Calculated properties

At the r2SCAN+U shifted to the HSE06 gap level, V₃SrO₇ (space group Pmmn) shows a refractive index at long wavelengths of 1.93, an electronic permittivity of 3.72, a refractive index at 589 nm of 1.97, a birefringence at long wavelengths of 0.235, a birefringence at 589 nm of 0.246 and a Abbe number of 32. At the r2SCAN level, NpCdRb₂O₆ (space group Fm3̄m) shows an energy of formation of -2.0 eV/atom. According to r2SCAN, Pb₃Pu (space group Pm3̄m) has a nearest neighbours (Pu–Pb) of 3.44 Å. According to r2SCAN, MoHf₄C₃N₂ (space group R3̄m) has an electrons per atom (filled shells, N 2p) of 4.2 and a band centre from the Fermi level (filled shells, N 2p) of -5.18 eV. At the r2SCAN level, Rh₅NbHf₆ (space group Immm) shows a reflectance (450 nm) of 47 %, a reflectance (550 nm) of 53 %, a reflectance (633 nm) of 59 % and a reflectance (650 nm) of 59 %. At the r2SCAN level, Zn₃Pd₈La₃ (space group C2/m) shows a resistivity times mean free path along worst axis of 23.1 ×10⁻¹⁶ Ω m². According to r2SCAN+U+rVV10, MnPbK₂Br₆ (space group R3̄) has a volume of 33 Å³/atom. According to r2SCAN, Sr3Si2B6O16 (space group P-1) has a field gradient Vzz (Si) of 1.36 ×10²¹ V/m² and a field gradient's asymmetry (Si) of 0.75.